Calculated properties

Crystal	Space group	Theory	Result
RbCu3S2	C2/m	r²SCAN	E above hull 39 meV per atom; cohesion energy 3.62 eV atom⁻¹; crystallographic density Dx 5.06 g cm⁻³
cubic Ir2ZnSe4	Fd-3m	r²SCAN	single-crystal elastic constant C11 153 GPa; single-crystal elastic constant C12 74.7 GPa; single-crystal elastic constant C44 48.7 GPa
monoclinic Sn2PtSr2	C2/m	r²SCAN	interband ε2 at 3 eV 9.3; interband ε2 at 5 eV 5.4
monoclinic Li6GdB3O9	P2_1/c	r²SCAN	average Bader charge of Li 0.90 e; average Bader charge of Gd 2.21 e; average Bader charge of B 2.40 e; average Bader charge of O -1.65 e
Y6ZnTe3Se2	C2/m	r²SCAN+rVV10	plasma frequency 3.08 eV; root-mean-square Fermi velocity 5.27 ×10⁵ m/s; ρ0 × λ 28.3 ×10⁻¹⁶ Ω m²; lowest plasma frequency ωp 2.43 eV; largest principal plasma frequency 3.43 eV; ρλ along the most favorable axis 23.1 ×10⁻¹⁶ Ω m²
monoclinic CoCl2·6H2O	C2/m	r²SCAN+U+rVV10	number of electrons in occupied 3d states per Co atom 7.2; VBM-referenced center of mass of the occupied Co 3d partial DOS -2.06 eV; number of electrons in occupied 2p states per O atom 5.0; VBM-referenced center of mass of the occupied O 2p partial DOS -4.54 eV; number of electrons in occupied 1s states per H atom 0.4; VBM-referenced center of mass of the occupied H 1s partial DOS -7.33 eV
SrCuIn2	Cmcm	r²SCAN	average interband dielectric loss factor ε″ over the 800–2500 nm band 28
monoclinic C12H10N4O6	C2/c	HSE06	calculated E_gap 2.87 eV